Formula & Symmetry & System & Functional & Remark & Transition level ε(+/0) measured from the VBM [eV] & Transition level ε(+/0) measured down from the CBM [eV] \\
\hline
HgMg$_2$Se$_3$ & Cc & $\mathrm{Tm_{Hg}}$ defect & hybrid DFT (HSE06) & 4f levels left out & 2.17 & 0.03 \\